DFT results

According to TASK on r²SCAN+rVV10 geometries, a zero-bias junction of w-Al$_{0.67}$Sc$_{0.33}$N(0001) with Ti-terminated TiN(111) on both sides (8 cation planes thick, ordered alloy with zigzag chains of the rarer cation, rock-salt TiN strained to fit the film, abrupt single-domain model, with Pt in place of the metal of the electrode's first plane at its top interface, polarized away from the top interface) (remark: not checked against measurements; the electrode is strained by up to 5.6%; an electrode reconstructed) has an out-of-plane electric field E$_z$ inside the film (negative if antiparallel to P) of -0.1 MV/cm.
At the TASK on r²SCAN+rVV10 geometries level, (001)-oriented polar orthorhombic Hf$_{0.5}$Zr$_{0.5}$O$_2$ (space group Pca2_1) between short-circuited titanium-terminated TiN(111) electrodes (8 cation planes thick, ordered alloy, rock-salt TiN strained to fit the film, abrupt single-domain model, polarization counted from cubic fluorite, with Hf in place of all the outermost cations at its top interface, polarized toward the top interface) (remark: not checked against measurements) shows an out-of-plane electric field E$_z$ inside the film (negative if antiparallel to P) of 0.2 MV/cm.
According to TASK on r²SCAN+rVV10 geometries, a shorted capacitor of wurtzite AlN (0001) on Pt(111) and under Ti-ended TiN(111) (8 cation planes thick, fcc Pt and rock-salt TiN strained to fit the film, abrupt single-domain model, polarized away from the top interface) (remark: not checked against measurements) has an out-of-plane electric field E$_z$ inside the film (negative if antiparallel to P) of 9.4 MV/cm.
At the r²SCAN+rVV10 level, (001)-oriented polar orthorhombic Hf$_{0.5}$Zr$_{0.5}$O$_2$ (space group Pca2_1) between short-circuited oxygen-terminated RuO$_2$(100) electrodes (8 cation planes thick, ordered alloy, rutile RuO2 strained to fit the film, abrupt single-domain model, polarization counted from cubic fluorite, with 1/2 H added for each outermost cation at its top interface, polarized toward the top interface) (remark: not checked against measurements; an electrode reconstructed; sensitive to spin) shows an out-of-plane electric field E$_z$ inside the film (negative if antiparallel to P) of -7.7 MV/cm.
According to r²SCAN+rVV10, a zero-bias junction of w-Ga$_{0.67}$Sc$_{0.33}$N(0001) with N-terminated HfN(111) on both sides (8 cation planes thick, ordered alloy with zigzag chains of the rarer cation, rock-salt HfN strained to fit the film, abrupt single-domain model) (remark: not checked against measurements; an electrode reconstructed) has an out-of-plane electric field E$_z$ inside the film (negative if antiparallel to P) of -8.8 MV/cm.
According to TASK on r²SCAN+rVV10 geometries, a T-phase (P4mm) KNbO$_3$ (001) layer between two grounded Au (001) contacts (16 cation planes thick, ending in NbO2 below and KO above, fcc Au strained to fit the film, abrupt single-domain model, polarized toward the top interface, reached by spontaneous reversal from the opposite polarity) (remark: not checked against measurements; sensitive to the k-mesh; a band edge is near the Fermi level in r2SCAN+rVV10, so carriers may spill into the film) has an out-of-plane electric field E$_z$ inside the film (negative if antiparallel to P) of 4.7 MV/cm.
According to RPBE on r²SCAN+rVV10 geometries, a shorted Hf$_{0.5}$Zr$_{0.5}$O$_2$-based FeCAP (Pca21 phase, (001) orientation) with CoSi$_2$(001) electrodes terminated by silicon (8 cation planes thick, ordered alloy, fluorite-type CoSi2 strained to fit the film, abrupt single-domain model, polarization counted from cubic fluorite, with 1/2 O removed and 1/2 F added for each outermost cation at its top interface, polarized away from the top interface) (remark: not checked against measurements; the electrode is strained by up to 5.1%) has an out-of-plane electric field E$_z$ inside the film (negative if antiparallel to P) of 1.8 MV/cm.
According to RPBE on r²SCAN+rVV10 geometries, a shorted capacitor of wurtzite Ga0.67Sc0.33N (0001) between Pd(111) electrodes (8 cation planes thick, ordered alloy with zigzag chains of the rarer cation, fcc Pd strained to fit the film, abrupt single-domain model) (remark: not checked against measurements) has an out-of-plane electric field E$_z$ inside the film (negative if antiparallel to P) of -0.9 MV/cm.